Relaxed structures from a DFT study of Ba on Al's site in InAl3As4 (P-43m)

They can include metastable forms and reference structures, such as a clean host or a free molecule. Learned potentials proposed many of the starting structures, and made any amorphous part.

A periodic cell (Al17As24BaIn6, charge -1), relaxed in DD-RSH-CAM:
48
Lattice="-5.7807 -5.7807 5.7807 -5.7807 5.7807 5.7807 -5.7807 0 -11.5614" pbc="T T T"
As -7.273 -1.504 -10.028
Al -8.743 -0.121 -8.588
As -10.015 4.239 -7.31
As -10.091 -1.63 -7.189
As -7.512 1.217 -7.044
Al -8.608 -2.985 -5.718
In -5.735 -0.084 -5.728
Al -8.754 2.784 -5.721
As -9.925 -4.384 -4.266
As -7.259 -1.544 -4.21
As -10.096 1.464 -4.156
Ba -12.002 -2.496 -3.027
Al -2.873 -0.022 -2.868
Al -5.776 -2.894 -2.826
Al -8.57 0.024 -2.809
Al -11.583 2.881 -2.845
As -7.26 -4.306 -1.478
As -4.253 -1.512 -1.468
As -13.031 1.456 -1.492
As -7.194 1.553 -1.487
As -10.021 4.25 -1.512
As -9.789 -1.404 -1.325
In -17.259 -0.033 0.031
In -11.473 -0.005 0.045
In -5.755 -0.003 0.033
Al -8.641 2.891 0.001
Al -8.568 -2.895 0.079
As -13.061 -1.566 1.431
As -10.008 -4.31 1.503
As -4.234 1.487 1.548
As -10.043 1.562 1.549
As -7.262 4.316 1.468
As -7.275 -1.449 1.585
Al -11.566 -2.908 2.792
Al -5.759 2.944 2.828
Al -14.375 -0.061 2.877
Al -8.666 0.054 2.929
Al -5.88 -2.854 2.984
As -10.125 -1.52 4.149
As -7.24 1.611 4.224
As -7.296 -4.324 4.342
Al -8.792 -2.893 5.685
In -5.735 0.085 5.711
In -11.484 0.004 5.769
Al -8.649 2.887 5.817
As -7.952 -0.86 6.64
As -10.18 1.646 7.326
Al -8.802 0.135 8.66

A periodic cell (Al17As24BaIn6, net moment 1 μB), relaxed in DD-RSH-CAM with forces of up to 0.17 eV/Å left:
48
Lattice="-5.7807 -5.7807 5.7807 -5.7807 5.7807 5.7807 -5.7807 0 -11.5614" pbc="T T T"
As -10.086 -1.633 -7.244
As -7.713 0.967 -6.75
In -11.431 0.117 -5.88
Al -8.634 -2.955 -5.703
In -5.64 -0.123 -5.658
Al -8.768 2.863 -5.645
As -13.017 4.301 -4.28
As -9.988 -4.291 -4.217
As -7.256 -1.55 -4.194
As -10.101 1.496 -4.131
Al -2.865 -0.006 -2.882
Ba -12.361 -2.818 -2.849
Al -8.597 0.006 -2.81
Al -11.601 2.909 -2.826
As -7.274 -4.295 -1.479
As -15.766 -1.53 -1.544
As -9.933 -1.492 -1.485
As -4.244 -1.504 -1.498
As -13.044 1.49 -1.467
As -7.206 1.54 -1.485
As -10 4.26 -1.53
Al -8.614 -2.842 0.007
In -17.208 0.013 0.024
In -11.443 -0.006 -0.008
In -5.721 0.012 0.014
Al -8.633 2.898 -0.003
As -9.986 -4.254 1.514
As -13.023 -1.516 1.454
As -7.266 -1.446 1.527
As -4.198 1.527 1.532
As -10.04 1.561 1.523
As -7.254 4.31 1.479
Al -11.561 -2.899 2.825
Al -5.75 2.941 2.838
Al -5.877 -2.872 2.923
Al -2.966 -0.141 2.915
Al -14.395 -0.01 2.855
Al -8.644 0.063 2.879
Al -11.553 2.867 2.955
As -10.098 -1.47 4.159
As -7.238 1.593 4.225
As -7.269 -4.319 4.317
Al -8.766 -2.878 5.64
In -11.516 0.013 5.767
Al -8.628 2.923 5.786
As -7.783 -0.925 6.724
As -10.134 1.635 7.277
Al -8.779 0.175 8.67

A periodic cell (Al17As24BaIn6, charge +3), relaxed in DD-RSH-CAM with forces of up to 0.10 eV/Å left:
48
Lattice="-5.7807 -5.7807 5.7807 -5.7807 5.7807 5.7807 -5.7807 0 -11.5614" pbc="T T T"
As -10.046 4.227 -7.258
As -7.668 1.041 -6.981
Al -8.724 -3.038 -5.778
In -5.678 -0.175 -5.799
In -11.456 -0.036 -5.842
In -11.495 -5.735 -5.745
Al -8.828 2.779 -5.676
As -7.341 -1.564 -4.304
As -4.279 1.37 -4.258
As -10.106 -4.221 -4.181
As -10.101 1.351 -4.106
Al -2.869 -0.119 -2.902
Al -11.598 2.859 -2.877
Al -5.796 -2.817 -2.85
Al -8.401 0.066 -2.816
Ba -11.761 -2.299 -2.24
As -9.993 4.217 -1.613
As -4.253 -1.531 -1.472
As -13.027 1.42 -1.506
As -7.111 1.657 -1.544
As -9.249 -1.136 -0.729
In -5.658 0.107 -0.073
Al -8.6 2.93 -0.06
Al -8.566 -3.35 -0.028
In -11.491 0.187 0.222
As -7.527 -1.281 1.166
As -13.038 -1.574 1.352
As -4.21 1.513 1.54
As -7.229 4.25 1.477
As -9.989 1.719 1.581
Al -11.496 -2.834 2.75
Al -14.456 -0.046 2.727
Al -5.862 -3.036 2.824
Al -2.985 -0.203 2.797
Al -8.688 0.11 2.877
Al -5.749 2.891 2.873
As -10.007 -1.508 4.124
As -12.963 1.334 4.133
As -7.319 -4.35 4.23
As -4.362 -1.671 4.202
As -7.221 1.494 4.264
Al -8.763 -2.971 5.634
In -11.495 -0.114 5.712
Al -8.619 2.868 5.757
As -7.684 -1.198 6.907
As -10.102 1.516 7.19
As -7.239 4.237 7.235
Al -8.814 0.071 8.705

A periodic cell (Al17As24BaIn6, charge +1, net moment 2 μB), relaxed in DD-RSH-CAM:
48
Lattice="-5.7807 -5.7807 5.7807 -5.7807 5.7807 5.7807 -5.7807 0 -11.5614" pbc="T T T"
As -10.016 4.239 -7.308
As -10.093 -1.673 -7.244
As -7.756 0.933 -6.765
In -11.444 0.052 -5.862
Al -8.648 -2.985 -5.708
In -5.584 -0.103 -5.731
Al -8.813 2.866 -5.629
As -7.254 -1.517 -4.272
As -13.027 4.275 -4.293
As -10.032 -4.263 -4.192
As -10.121 1.463 -4.134
Al -2.861 -0.026 -2.907
Al -8.544 0.037 -2.845
Al -11.62 2.891 -2.833
Ba -12.251 -2.672 -2.659
As -9.98 4.236 -1.578
As -7.26 -4.288 -1.537
As -4.24 -1.507 -1.514
As -13.053 1.457 -1.475
As -7.169 1.554 -1.508
As -9.81 -1.425 -1.439
Al -8.557 -2.865 0.007
In -17.233 0.023 0.044
In -11.421 0.008 -0.009
In -5.726 -0.005 -0.006
Al -8.615 2.889 -0.032
As -13.017 -1.523 1.413
As -9.969 -4.256 1.489
As -7.244 -1.454 1.53
As -4.216 1.503 1.535
As -10.019 1.57 1.505
As -7.248 4.285 1.471
Al -11.541 -2.889 2.798
Al -14.396 -0.006 2.813
Al -5.877 -2.897 2.915
Al -2.999 -0.189 2.873
Al -8.644 0.05 2.86
Al -11.533 2.891 2.911
Al -5.763 2.909 2.85
As -10.083 -1.475 4.148
As -7.274 -4.344 4.297
As -7.256 1.547 4.252
Al -8.79 -2.946 5.62
In -11.537 -0.004 5.731
Al -8.644 2.908 5.778
As -7.807 -1.005 6.751
As -10.146 1.604 7.25
Al -8.819 0.161 8.685

A periodic cell (Al17As24BaIn6, charge +1), relaxed in DD-RSH-CAM:
48
Lattice="-5.7807 -5.7807 5.7807 -5.7807 5.7807 5.7807 -5.7807 0 -11.5614" pbc="T T T"
As -10.074 -1.648 -7.242
As -7.716 0.923 -6.723
In -11.421 0.108 -5.897
Al -8.647 -2.978 -5.687
In -5.58 -0.146 -5.66
Al -8.779 2.876 -5.608
As -13.006 4.284 -4.298
As -10.042 -4.262 -4.185
As -7.26 -1.547 -4.219
As -10.104 1.469 -4.129
Al -2.849 -0.01 -2.897
Ba -12.467 -2.81 -2.826
Al -8.592 -0.013 -2.806
Al -11.609 2.9 -2.826
As -9.983 4.243 -1.555
As -7.265 -4.29 -1.512
As -15.752 -1.544 -1.54
As -9.955 -1.531 -1.53
As -4.234 -1.504 -1.52
As -13.043 1.479 -1.456
As -7.197 1.524 -1.492
Al -8.611 -2.848 -0.024
In -17.195 0.015 0.031
In -11.415 -0.026 -0.031
In -5.709 -0.002 -0.001
Al -8.618 2.886 -0.017
As -9.971 -4.249 1.506
As -13.008 -1.508 1.452
As -7.262 -1.455 1.499
As -10.027 1.547 1.497
As -4.183 1.518 1.534
As -7.245 4.296 1.473
Al -11.554 -2.909 2.824
Al -14.404 0.004 2.834
Al -5.744 2.933 2.837
Al -5.869 -2.875 2.896
Al -2.968 -0.177 2.88
Al -8.636 0.051 2.853
Al -11.533 2.864 2.925
As -10.081 -1.466 4.162
As -7.245 1.578 4.216
As -7.242 -4.329 4.302
Al -8.764 -2.925 5.614
In -11.535 0.009 5.746
Al -8.628 2.923 5.767
As -7.79 -0.933 6.715
As -10.123 1.619 7.251
Al -8.794 0.192 8.693

A periodic cell (Al17As24BaIn6, charge +2, net moment 3 μB), relaxed in DD-RSH-CAM with forces of up to 0.17 eV/Å left:
48
Lattice="-5.7807 -5.7807 5.7807 -5.7807 5.7807 5.7807 -5.7807 0 -11.5614" pbc="T T T"
As -10.06 -1.679 -7.266
As -10.026 4.235 -7.297
As -7.709 0.954 -6.838
In -5.584 -0.129 -5.762
Al -8.672 -3.016 -5.711
Al -8.831 2.826 -5.655
As -7.24 -1.565 -4.302
As -13.005 4.252 -4.308
As -10.134 1.421 -4.159
As -10.074 -4.207 -4.132
Al -2.836 -0.054 -2.914
Al -8.476 0.061 -2.945
Al -11.603 2.875 -2.847
Ba -12.115 -2.475 -2.47
As -9.966 4.21 -1.592
As -4.212 -1.526 -1.521
As -13.063 1.446 -1.504
As -7.153 1.537 -1.519
As -9.588 -1.225 -1.199
In -5.694 -0.021 -0.018
Al -8.597 2.878 -0.047
Al -8.477 -2.992 0.056
In -17.227 0.043 0.072
In -11.523 0.066 0.08
As -13.045 -1.573 1.422
As -9.976 -4.301 1.486
As -7.21 -1.48 1.518
As -4.208 1.489 1.526
As -9.979 1.557 1.518
As -7.234 4.256 1.464
Al -11.517 -2.902 2.793
Al -2.975 -0.2 2.837
Al -14.425 -0.009 2.796
Al -5.75 2.888 2.849
Al -5.841 -2.932 2.908
Al -8.622 0.004 2.861
Al -11.512 2.886 2.912
As -10.06 -1.507 4.152
As -13.017 1.45 4.209
As -7.251 1.52 4.236
As -7.252 -4.365 4.284
Al -8.767 -2.985 5.615
In -11.518 -0.04 5.726
In -5.671 0.008 5.668
Al -8.621 2.884 5.767
As -7.766 -1.079 6.78
As -10.124 1.577 7.227
Al -8.829 0.125 8.669
